Simulation summary

Ag3 Al1(104) surface [P4/nmm, #129]
functional: DFT-r2SCAN
surface energy: 0.83 J/m2

Au1 Ca7 O16 V8 [C2/m, #12]
functional: DFT-HSE06
volume: 11.8 Å³/atom

Ge3 Hf5(10-12) surface [P63/mcm, #193]
functional: DFT-r2SCAN
surface energy: 1.88 J/m2

Cu5 Li1 Pd2 [Pbam, #55]
functional: DFT-r2SCAN
net moment: 0.00 μB/atom

S2 Se1 Zn3(100) surface [Imm2, #44]
functional: DFT-r2SCAN
surface energy: 0.49 J/m2

Ag5 Cd7 K1 [Imm2, #44]
functional: DFT-r2SCAN
energy of formation: -0.07 eV/atom

Nb2 O6 Ta1(102) surface [P42/mnm, #136]
functional: DFT-PBEsol
work function: 3.99 eV

Ti2Fe3Ge [P63/mmc]
functional: DFT-r2SCAN
shear modulus: 97 GPa
Young's modulus: 239 GPa